Simulation summary

- 4H-SiC, point defect Ni_i, 4H polytype, charge +2, spin 1, about C3v symmetry, nucleus: C with 4 Si at 1.91 to 1.98 Å and 1 Ni at 2.09 Å, 2.09 Å from the atom with the most spin, mean of 3 alike: DD-PBE0 on HSE06 geometries carbon-13 contact hyperfine coupling 16.8 MHz, dipolar ¹³C hyperfine coupling constant T (A∥ = a_iso + 2T) 4.13 MHz, site spin magnetisation (Voronoi-cell integration) 0.057 electrons
- cubic diamond (C), point defect N_i, charge 0, spin 1/2, about C2v symmetry, nucleus: C with 4 C at 1.56 to 1.60 Å, 2.54 Å from the atom with the most spin, mean of 2 alike: DD-PBE0 on HSE06 geometries carbon-13 contact hyperfine coupling 9.39 MHz, dipolar ¹³C hyperfine coupling constant T (A∥ = a_iso + 2T) 0.99 MHz, site spin magnetisation (Voronoi-cell integration) 0.008 electrons